Simulation summary

compound & symmetry & method & mass per unit volume [g cm⁻³] & energy above the lowest-energy combination of other phases [meV atom⁻¹] & crystal binding energy relative to isolated atoms [eV per atom] \\
\hline
RbSnI3 & Pnma, #62 & r²SCAN & 4.33 & 8 & 2.58 \\